DFT results

Formula  Space group  Method  Result
CmNbO₄  P2/c  r2SCAN meta-GGA  energy above hull 0.0 meV/atom; cohesive energy 6.92 eV/atom; density 8.57 g/cm³; net moment 0.00 μB per formula unit; formation energy with spin-orbit coupling -3.307 eV/atom
AsIF₃  Pc  r2SCAN+rVV10  volume 21.2 Å³ per atom
ZrPd₃Au₂  Cmmm  r2SCAN meta-GGA  volume 16.6 Å³ per atom
pyrochlore Hg₂Ni₂SF₆  -  r2SCAN+U shifted to the HSE06 gap  onset of direct absorption at 10 per μm 5.25 eV; direct absorption at 589 nm 0.00 per μm; efficiency of an ideal solar cell 0.5 μm thick by direct absorption 0.1 %